compound; symmetry; system; functional; remark; result
cubic Y2O3; Ia-3, cubic; N_O–N_O pair; r2SCAN meta-GGA; "N_O–N_O(+4) may not be converged; the host may rearrange around N_O–N_O(+4)"; pairing energy (N_O (q = +2) + N_O (q = +2) -> (N_O-N_O) (q = +4), positive if bound) 3.15 eV
monoclinic ZrO2; -; Si_Zr–Hf_Zr pair; PBE0; some electrons of Hf_Zr–Si_Zr(-2) may be the host's own; (2-/-) charge transition level above the VBM 5.23 eV
Tl2PbS2; P-3m1; -; r2SCAN+rVV10; -; calculated SOC-corrected band gap 0.00 eV
ZnTe; -; V_Te–Cl_Te pair; HSE06 hybrid DFT; "the host may rearrange around Cl_Te–v_Te(+1); Cl_Te–v_Te(0) can rearrange into a lower defect; the host may rearrange around Cl_Te–v_Te(0)"; "metastable (0/+) charge transition level above the VBM 1.67 eV; metastable (0/+) charge transition level below the CBM 0.57 eV"